Computed values

DFT (r2SCAN) predicts that Cr substituting for Ge in Ni2Ge [P63/mmc] (16.7% Cr) has a density of states N(E) averaged over approximately EF ± 0.4 eV of 0.656 states/eV per atom, a spin polarisation of the electronic states near the Fermi level of 13.88 %, a net μ_spin per cell of 3.893 μ_B and a largest atomic spin magnetic moment of 2.968 μ_B. TASK gives Fe7PtNi6 [#123] a density of states N(E) averaged over approximately EF ± 0.4 eV of 0.627 states/eV per atom, a spin polarisation of the electronic states near the Fermi level of -56.72 % and a largest atomic spin magnetic moment of 3.102 μ_B. DFT (r2SCAN) gives Y substituting for Gd (YGd) in GdPdCd [#189] (11.1% Y) a density of states N(E) averaged over approximately EF ± 0.4 eV of 0.640 states/eV per atom, a spin polarisation of the electronic states near the Fermi level of 9.96 %, a net μ_spin per cell of 60.25 μ_B and a largest atomic spin magnetic moment of 7.225 μ_B. DFT-PBEsol gives a neutral Ga-on-Rh antisite (GaRh) (next to 4 Ga, 1 Ge and 8 Rh) in Rh5Ga2Ge [#55] (32-atom cell) a density of states N(E) averaged over approximately EF ± 0.4 eV of 0.505 states/eV per atom. WC predicts that Hg substituting for Ga (HgGa) (3-fold site) in Ga2AlN2P [#186] (25% Hg) has a density of states N(E) averaged over approximately EF ± 0.4 eV of 0.177 states/eV per atom. DFT-PBEsol gives Cd substituting for Ag (CdAg) in La5Ag [#123] (1 in 4) a density of states N(E) averaged over approximately EF ± 0.4 eV of 1.358 states/eV per atom. DFT (LDA) gives Hf3Ir5B2 [#127] a density of states N(E) averaged over approximately EF ± 0.4 eV of 0.332 states/eV per atom. PBEsol+SOC gives Hf substituting for Zr (HfZr) in ZrIr5P [#123] (1 in 4) a density of states N(E) averaged over approximately EF ± 0.4 eV of 0.611 states/eV per atom. DFT (r2SCAN) gives a neutral Co-on-Ni antisite (CoNi) (site 2 of 2) in FeCo8Ni3 [#162] (36-atom cell) a density of states N(E) averaged over approximately EF ± 0.4 eV of 0.792 states/eV per atom, a spin polarisation of the electronic states near the Fermi level of -63.36 %, a net μ_spin per cell of 58.62 μ_B and a largest atomic spin magnetic moment of 2.823 μ_B. vdW-DF-cx gives a neutral Y-on-Zn antisite (YZn) in YIrZn [#63] (36-atom cell) a density of states N(E) averaged over approximately EF ± 0.4 eV of 0.483 states/eV per atom. AM05 predicts that a neutral vacant Ag site (VAg) in Pd2AgCu5 [#139] (32-atom cell) has a density of states N(E) averaged over approximately EF ± 0.4 eV of 0.361 states/eV per atom. r2SCAN+D3(BJ) predicts that As2SO [P-1] has a density of states N(E) averaged over approximately EF ± 0.4 eV of 0.096 states/eV per atom, an isotropic shear modulus μ (Hill approximation) of 13.90 GPa, a Young's modulus (Voigt–Reuss–Hill average) of 34.22 GPa, a highest zone-center phonon frequency of the computed cell of 628.9 1/cm and a νH of 0.231. DFT-PBEsol gives Si substituting for C (SiC) (site 2 of 4) in W2Mo5C7 [#187] (14.3% Si) a density of states N(E) averaged over approximately EF ± 0.4 eV of 0.331 states/eV per atom. vdW-DF predicts that a neutral vacant Cu site (VCu) in Ag2CuAl [#10] (32-atom cell) has a density of states N(E) averaged over approximately EF ± 0.4 eV of 0.278 states/eV per atom. DFT-PBEsol gives Nb substituting for Np (NbNp) in rock salt neptunium monophosphide (1 in 16) a density of states N(E) averaged over approximately EF ± 0.4 eV of 2.768 states/eV per atom, a spin polarisation of the electronic states near the Fermi level of 82.29 %, a net μ_spin per cell of 53.06 μ_B and a largest atomic spin magnetic moment of 3.128 μ_B. DFT (r2SCAN) gives ScAgGa [#157] a density of states N(E) averaged over approximately EF ± 0.4 eV of 0.439 states/eV per atom.